First-principles data

Within ωB97M-V//ωB97X-D3(BJ), loss of Cl⁺ from gas-phase TaH2Cl⁺ leaving neutral TaH2 (remark: not checked against measurements; a ground state's spin is unsure) is found to have a dissociation energy at 0 K of 10.50 eV.

Within ωB97M-V//ωB97X-D3(BJ), the gas-phase dissociation Fe(C2H4)(CO)3⁻ → Fe(C2H4)(CO)2⁻ + CO (remark: not checked against measurements; spin-contaminated) is found to have a dissociation energy at 0 K of 1.45 eV.

the gas-phase dissociation InCl2(NEtMe)⁺ → InCl2 + NEtMe⁺ (rearranged) was studied in ωB97M-V//ωB97X-D3(BJ) (remark: not checked against measurements; the ion is at best metastable), where its dissociation energy at 0 K equals -0.37 eV.

Within ωB97M-V//ωB97X-D3(BJ), the gas-phase dissociation InMe(NMe2)⁺ → In(NMe2)⁺ + CH3 (remark: not checked against measurements) is found to have a dissociation energy at 0 K of 1.58 eV.

the gas-phase dissociation TeMe(NHMe)⁻ → Te(NHMe) + CH3⁻ was studied in ωB97M-V//ωB97X-D3(BJ) (remark: not checked against measurements; the ion is at best metastable), where its dissociation energy at 0 K equals 2.06 eV.

Within ωB97M-V//ωB97X-D3(BJ), the gas-phase dissociation AlMe2(OiPr)⁺ → AlMe(OiPr) + CH3⁺ (remark: not checked against measurements) is found to have a dissociation energy at 0 K of 4.41 eV.

Within ωB97M-V//ωB97X-D3(BJ), the SiClBr2⁻ + I dissociation channel of isolated SiClBr2I⁻ (remark: not checked against measurements) is found to have a dissociation energy at 0 K of 1.22 eV.

Within ωB97M-V//ωB97X-D3(BJ), the gas-phase dissociation TiCpH2⁺ (rearranged) → TiCpH + H⁺ (remark: not checked against measurements) is found to have a dissociation energy at 0 K of 9.51 eV.

the gas-phase dissociation GeH3(OH)⁻ → GeH2(OH) + H⁻ was studied in ωB97M-V//ωB97X-D3(BJ) (remark: not checked against measurements; the ion is at best metastable), where its dissociation energy at 0 K equals 2.00 eV.

the gas-phase dissociation MoCpH2⁻ → MoCpH + H⁻ was studied in ωB97M-V//ωB97X-D3(BJ) (remark: not checked against measurements; a ground state's spin is unsure), where its dissociation energy at 0 K equals 3.16 eV.

the gas-phase dissociation Se(tBu)Cl⁺ → SeCl⁺ + tBu was studied in ωB97M-V//ωB97X-D3(BJ) (remark: not checked against measurements), where its dissociation energy at 0 K equals 3.45 eV.

the gas-phase dissociation RhBr(CO)⁺ → Rh(CO) + Br⁺ was studied in ωB97M-V//ωB97X-D3(BJ) (remark: not checked against measurements), where its dissociation energy at 0 K equals 5.47 eV.

Within ωB97M-V//ωB97X-D3(BJ), the gas-phase dissociation SiMe2(OH)2⁺ → SiMe(OH)2 + CH3⁺ (remark: not checked against measurements) is found to have a dissociation energy at 0 K of 4.31 eV.

the gas-phase dissociation SiMe⁺ → Si⁺ + CH3 was studied in ωB97M-V//ωB97X-D3(BJ) (remark: not checked against measurements), where its dissociation energy at 0 K equals 4.14 eV.

the gas-phase dissociation (SiMeCl2)2⁺ → CH3SiCl2SiCl2CH2⁺ (rearranged) + H (parent molecule: 1,1,2,2-tetrachloro-1,2-dimethyldisilane) was studied in ωB97M-V//ωB97X-D3(BJ) (remark: not checked against measurements), where its dissociation energy at 0 K equals 0.91 eV.

the gas-phase dissociation Si(iBu)Cl2⁺ → SiCl2 + iBu⁺ (rearranged) was studied in ωB97M-V//ωB97X-D3(BJ) (remark: not checked against measurements; unsure, as CCSD(T) disagrees), where its dissociation energy at 0 K equals 1.37 eV.